Q: What does PW6B95-D3(BJ)//ωB97X-D3(BJ) give for an intermediate of the gas-phase addition MoO2(acac)2 + BCl3 → MoO(BCl2O)(acac)2Cl (singlet, with both the old and the new bonds; acac: acetylacetonate) (remark: not checked against measurements)?
A: The H_rel (298 K, separated reactants as zero) is -20.1 kJ mol⁻¹.